PBEsol predicts that orthorhombic CuCoNb (space group #74) ((001) biaxial strain, ε = +1.6%) has a net spin moment of 0.11 μ_B/atom.